r²SCAN+rVV10 predicts that La2CuZrO6 (lanthanum copper zirconium oxide) (space group P2_1/c) has a calculated band gap of 0.7 eV. As measured, SiO2 (amorphous) has a cohesive energy of 1851.5 kJ/mol (298 K, enthalpy of atomisation from thermochemical data). As measured, SiO2 (amorphous, fused quartz fiber) has a density of 2.2 g/cm³. r²SCAN+rVV10 predicts that SiO2 (space group C2/m) (spin-restricted) has a ρ_calc of 2.36 g cm⁻³ and an E_coh of 6.52 eV/atom. r²SCAN+U predicts that NaCo3O6·2H2O (space group C2/m) has a calculated direct band gap of 1.71 eV. HSE06 hybrid DFT predicts that Na3NbSe4 (sodium niobium selenide) (space group P-43m) has a calculated band gap of 3.3 eV. r2SCAN meta-GGA predicts that intermetallic Mg2CuGa3 (space group P6_3/mmc) has a ρ_calc of 5.34 g cm⁻³, an energy above the convex hull of competing phases of 45 meV per atom, an E_coh of 2.78 eV/atom and a N(EF) of 0.28 per eV per atom. HSE06 hybrid DFT predicts that TlHgF3 (thallium mercury fluoride) (space group R3c) has a calculated direct band gap of 4.00 eV. r²SCAN+D4 gives BiHg3Te4Br (space group P6_3mc) a calculated band gap of 1.2 eV. rev-vdW-DF2 predicts that PdSnBr6 (palladium tin bromide) (space group R3) has a net spin moment of 0.0 μB per atom.